crystal	symmetry	case	theory	remark	result
hexagonal vanadium nitride V<sub>5</sub>N<sub>6</sub>	P6<sub>3</sub>/mcm	H in an interstitial position (H<sub>i</sub>)	r2SCAN	-	H binding energy (one added atom) -0.39 eV; volume change on inserting one H atom 3.1 Å3; Δμ<sub>tot</sub> of the cell upon incorporation of a single H atom 1.17 Bohr magnetons
PtSnGe	Cmce	interstitial H	r2SCAN	-	H binding energy (one added atom) -0.88 eV; volume change on inserting one H atom 8.2 Å3; Δμ<sub>tot</sub> of the cell upon incorporation of a single H atom 0.00 Bohr magnetons
MoRuSi	Pnma	interstitial H	r2SCAN	-	H binding energy (one added atom) -0.18 eV; volume change on inserting one H atom 3.1 Å3; Δμ<sub>tot</sub> of the cell upon incorporation of a single H atom 0.86 Bohr magnetons
wurtzite BP	P63mc	interstitial H	r2SCAN+rVV10	may include the filling of a band	H binding energy (one added atom) -2.45 eV
rhombohedral VSiO<sub>3</sub>	R-3	H in an interstitial position (H<sub>i</sub>)	r2SCAN+U	-	H binding energy (one added atom) -2.67 eV; volume change on inserting one H atom 2.2 Å3; Δμ<sub>tot</sub> of the cell upon incorporation of a single H atom 1 Bohr magnetons
Hg2HfSe2	P-3m1	interstitial H	r2SCAN+rVV10	with one Hg atom pushed out of its site, may include the filling of a band	H binding energy (one added atom) -0.64 eV
tetragonal hafnium titanium nitride HfTi<sub>2</sub>N<sub>3</sub>	I4/mmm	H in an interstitial position (H<sub>i</sub>)	r2SCAN	-	H binding energy (one added atom) -2.04 eV; volume change on inserting one H atom 3.3 Å3; Δμ<sub>tot</sub> of the cell upon incorporation of a single H atom 0.00 Bohr magnetons
K4Ba4Pt15	R3m	interstitial H	r2SCAN	in a cell of 23 atoms	H binding energy (one added atom) 0.50 eV; volume change on inserting one H atom 2.6 Å3
orthorhombic hafnium vanadium carbide HfV<sub>3</sub>C	Pnma	H in an interstitial position (H<sub>i</sub>)	r2SCAN	-	H binding energy (one added atom) 0.91 eV; volume change on inserting one H atom 1.5 Å3; Δμ<sub>tot</sub> of the cell upon incorporation of a single H atom 0.00 Bohr magnetons
trigonal Mg-In compound Mg<sub>7</sub>In<sub>2</sub>	P-31m	H in an interstitial position (H<sub>i</sub>)	r2SCAN	in a cell of 9 atoms	H binding energy (one added atom) 0.02 eV; volume change on inserting one H atom 2.0 Å3
tetragonal gold gallium telluride AuGaTe<sub>2</sub>	I-42d	H in an interstitial position (H<sub>i</sub>)	r2SCAN+rVV10	in a cell of 8 atoms, may include the filling of a band	H binding energy (one added atom) -1.06 eV
Y2ThNi2	C2/m	interstitial H	r2SCAN	-	H binding energy (one added atom) 0.75 eV; volume change on inserting one H atom -0.3 Å3; Δμ<sub>tot</sub> of the cell upon incorporation of a single H atom 0.00 Bohr magnetons